First-principles data

compound  space group  theory  result
C₁₂H₁₂F₈I₂N₂  P2₁/c  r²SCAN+rVV10  principal EFG component V_zz at the N site -7.16 ×10²¹ V/m²; η_Q(N) 0.04; modulus of the nitrogen nuclear quadrupole coupling e²Qq/h 3.54 MHz; max. NQR freq. (N) 2.68 MHz; principal EFG component V_zz at the I site 127 ×10²¹ V/m²; η_Q(I) 0.03
Ir2 La6 Ni1  P2₁/c  r2SCAN meta-GGA  density of states at the Fermi level with spin-orbit coupling 1.02 per eV per atom; cohesive energy with SOC 4.98 eV atom⁻¹
NbWPd6  Pmm2  r2SCAN meta-GGA  cell volume per atom 15 Å3/atom
Pd2Zn2In  P4/mbm  r2SCAN meta-GGA  orbital-resolved DOS at E_F for Pd 4d (eV⁻¹ per Pd atom) 0.23; orbital-resolved DOS at E_F for Zn 3d (eV⁻¹ per Zn atom) 0.005; orbital-resolved DOS at E_F for In 5s (eV⁻¹ per In atom) 0.093; orbital-resolved DOS at E_F for In 5p (eV⁻¹ per In atom) 0.28
Al5 Zn1  Cm  r2SCAN meta-GGA  free-carrier plasma energy without interband screening 11.33 eV; minimum unscreened ħω_p over polarizations 10.90 eV; position of the lowest plasmon resonance 15.63 eV; negative of the ratio of the real to the imaginary part of the permittivity at 633 nm 3.5; solar energy absorption of an opaque layer 7 %; T_lum (film thickness 10 nm) 8 %
Cs2VO4H  Cmc21  r²SCAN shifted to the HSE06 gap  RI (long-wavelength limit) 1.71; high-frequency dielectric constant 2.91; refractive index n (λ = 589 nm) 1.74; optical anisotropy Δn in the long-wavelength limit 0.031; optical anisotropy Δn (589 nm) 0.035; Abbe number V_d 32
B2 Ba1 Se4  Cc  r²SCAN+rVV10  average Ba Bader charge 1.51 e; average B Bader charge 0.91 e; average Se Bader charge -0.83 e
Al3 Ba2 Ir2  C2/m  r2SCAN meta-GGA  free-carrier plasma energy without interband screening 3.01 eV; minimum unscreened ħω_p over polarizations 2.44 eV; position of the lowest plasmon resonance 11.92 eV; negative of the ratio of the real to the imaginary part of the permittivity at 633 nm 0.17; solar energy absorption of an opaque layer 46 %; T_lum (film thickness 10 nm) 38 %
C2 Ga2 Mn3 Ti1  P3m1  r2SCAN meta-GGA  electron occupation of the 3d subshell per titanium atom 2.9; centroid of the occupied Ti 3d PDOS (E_F = 0) -2.60 eV; electron occupation of the 3d subshell per manganese atom 5.6; centroid of the occupied Mn 3d PDOS (E_F = 0) -2.99 eV; electron occupation of the 4s subshell per gallium atom 1.2; centroid of the occupied Ga 4s PDOS (E_F = 0) -6.62 eV
Al2 F9 Fe1  P-3m1  r²SCAN+U  electron mass m* in the basal (ab) plane 27 m₀
Bi1 Hf1 Li1 S4  Imma  r2SCAN meta-GGA  elastic stiffness constant C11 98.7 GPa; elastic stiffness constant C12 23.3 GPa; elastic stiffness constant C13 31.2 GPa; elastic stiffness constant C22 66.8 GPa; elastic stiffness constant C23 39.6 GPa; elastic stiffness constant C33 79.6 GPa
TaAgAl2  P4/mmm  r2SCAN meta-GGA  plasma energy 4.85 eV; rms Fermi velocity ⟨v_F²⟩^(1/2) 7.80 ×10⁵ m/s; ρ·λ 18.0 ×10⁻¹⁶ Ω m²; smallest principal plasma frequency 4.68 eV; largest intraband plasma frequency 5.18 eV; electrical resistivity times electron mean free path (ρ·λ) for transport along the best axis 15.3 ×10⁻¹⁶ Ω m²